First-principles data

reaction Ru(CH3NC(CH3)NCH2)(Me-amd)* → Ru(Me-amd)* + CH3NC(CH3)NCH2* on Ru(10-15), Me-amd: N,N'-dimethylacetamidinate; harmonic transition-state theory on optB88-vdW//rev-vdW-DF2 (remark: the same calculation in rev-vdW-DF2 missed its lab check on barriers); log10 of the forward rate constant in s⁻¹ (200 °C): 11.0; log10 of the forward rate constant in s⁻¹ (300 °C): 11.3; log10 of the forward rate constant in s⁻¹ (400 °C): 11.5; log10 of the backward rate constant in s⁻¹ (300 °C, per site at unit coverages): 6.9
decomposition of surface-bound Ir(cyclo-CCHCHCHCH)(CO)2 to adsorbed Ir(CO)2 and adsorbed cyclo-CCHCHCHCH on iridium (211); harmonic transition-state theory on optB88-vdW//rev-vdW-DF2 (remark: the same calculation in rev-vdW-DF2 missed its lab check on barriers; an adsorbate's ring lies on the surface, and has nearly left its metal; no saddle, and the path may rise further); log10 of the forward rate constant in s⁻¹ (200 °C): 7.4; log10 of the forward rate constant in s⁻¹ (300 °C): 8.3; log10 of the forward rate constant in s⁻¹ (400 °C): 9.0
bond-breaking step CH3OH* → CH3O* + hydrogen adatom on rhodium (211) with a preadsorbed CH2CHCH2 density of 2.8 nm⁻², A = 1.07 nm²; harmonic transition-state theory on r2SCAN+rVV10//rev-vdW-DF2 (remark: the same calculation in rev-vdW-DF2 missed its lab check on clean surfaces' barriers; the slab's lower magnetic state isn't used); log10 of the forward rate constant in s⁻¹ (200 °C): 6.7; log10 of the forward rate constant in s⁻¹ (300 °C): 7.8; log10 of the forward rate constant in s⁻¹ (400 °C): 8.5; log10 of the backward rate constant in s⁻¹ (300 °C, per site at unit coverages): 4.1
the reaction NiH(tmeda)Cl* → Ni(tmeda)Cl* + H* on Al-terminated NiAl(100), tmeda: tetramethylethylenediamine; harmonic transition-state theory on optB88-vdW//rev-vdW-DF2 (remark: the same calculation in rev-vdW-DF2 missed its lab check on barriers); log10 of the forward rate constant in s⁻¹ (200 °C): 8.7; log10 of the forward rate constant in s⁻¹ (300 °C): 9.5; log10 of the forward rate constant in s⁻¹ (400 °C): 10.1; log10 of the backward rate constant in s⁻¹ (300 °C, per site at unit coverages): 9.6